Calculations on In7GaSe4S4 in No. 156 (uniaxially strained by -0.75% along [0001]) with rev-vdW-DF2 yield a calculated band gap of 0.38 eV.

Calculations on SrCaN4 in No. 5 with r2SCAN meta-GGA yield a calculated band gap of 0.00 eV.

With OFR2, we obtain for Bi2Se in No. 164 a calculated band gap of 0.00 eV.

Calculations on Ni3P2 in No. 115 (uniaxially strained by +3% along [100]) with optB88-vdW yield a calculated band gap of 0.00 eV.

Calculations on Mg6SSeTe4 in No. 156 with PBEsol+D3 yield a calculated band gap of 1.85 eV.

Calculations on Hf3Fe2Ni in No. 139 (I4/mmm-ordered, unlike-pair fraction 56%) with HSE06 hybrid DFT yield a calculated band gap of 0.00 eV.

With HSE06 hybrid DFT, we obtain for MnFe8Ni3 in Pmmm (at 5 GPa) a calculated band gap of 0.00 eV.

Calculations on Ge2Si7C in No. 44 (shear strain of +3% between the [010] and [100] directions) with HSE06 hybrid DFT yield a calculated band gap of 0.44 eV.

With DFT (PBEsol), we obtain for Cs2NaLi2Br5 in No. 12 a calculated band gap of 4.37 eV.

With vdW-DF, we obtain for PtTa2Te6 in No. 12 (at p = 0.5 GPa) a calculated band gap of 0.00 eV.

Calculations on CuBC4N4 in No. 215 ((110)-plane biaxial strain: +2%, cell clamped out of plane) with B3LYP (remark: doubtful: the step to a band edge, which was taken from another method's bands, may not hold here) yield a calculated band gap of 5.07 eV.

Measurements on unstrained ZnSe (F-43m) find a band gap of 2.6 eV (300 K). Calculations on ZnSe in No. 160 (+1.5% (0001) biaxial strain) with mTASK yield a calculated band gap of 2.85 eV.